First-principles data

r²SCAN predicts that monoclinic C2 Cd1 N2 Se2 in #12 has a static dielectric constant of 9.6. HSE06 with spin-orbit coupling predicts that monoclinic I6 Li2 Pd1 in #12 has an excess of the least direct gap over the band gap by HSE06 with spin-orbit coupling of 0.19 eV and a narrowing of HSE06's band gap by spin-orbit coupling of 0.10 eV. r²SCAN predicts that tetragonal As2 Ba1 Ir1 Pt1 in #119 has a magnetic moment of 0.00 μB per atom. r²SCAN predicts that hexagonal Ca1 Cu1 Rh1 Zn3 in #187 has a phonon-limited resistivity at 300 K along the best direction in r2SCAN of 8.73 μΩ cm, a ratio of the highest to the lowest resistivity by direction in r2SCAN of 2.54, a phonon-limited resistivity at 77 K by Ziman's formula in r2SCAN of 2.63 μΩ cm, a rise of the phonon-limited resistivity with temperature at 300 K in r2SCAN of 0.353 % per K, a Drude lifetime of the electrons at 300 K of 12.9 fs and a plasma energy in r2SCAN of 5.09 eV. r2SCAN, from the optical spectrum gives cubic Al2 Pd1 Pt1 in #225 a plasma energy of the free electrons of 8.08 eV. r²SCAN gives trigonal K2GeF6 a field gradient Vzz at K of 0.37 10²¹ V/m², an asymmetry η of the gradient at K of 0.00, a quadrupole resonance frequency of ³⁹K of 0.27 MHz and a quadrupole coupling of ³⁹K of 0.53 MHz. r²SCAN gives monoclinic Ba2 O6 Te1 Tl1 in #12 a density of 7.41 g/cm³, an energy above competing phases of 14 meV/atom, a cohesive energy of 4.53 eV/atom and a states at Fermi level of 0.12 per eV per atom. Boltzmann equation in PET-MAD, on a structure that the potential relaxed and DFT didn't gives wolframite InTaO4 in #13 (temperature: 300) a share of the lattice thermal conductivity that is tunnelling between modes at 300 K by the Boltzmann equation in a learned potential of 3 %, a share of the heat-carrying phonons' scattering that is by four-phonon collisions at 300 K by the Boltzmann equation in a learned potential of 4 % and a free path beyond which half of the heat is carried at 300 K by the Boltzmann equation in a learned potential of 45.2 nm. HSE predicts that trigonal Ag1 Cl6 Nb1 in #149 has a calculated band gap of 2.10 eV. HSE predicts that rhombohedral Bi1 Cs1 S2 in #166 has a calculated band gap of 1.96 eV. Measurements on Bi1 Cs1 S2 (β, CsSbS2 type, P21/c) find a band gap of 1.43 eV. r²SCAN gives rhombohedral F6 Na3 Y1 in #146 a density of 3.14 g/cm³, an energy above competing phases of 54 meV/atom and a cohesive energy of 4.79 eV/atom. evGW0 predicts that monoclinic Os1 P1 Te1 in #14 has a calculated band gap of 1.77 eV.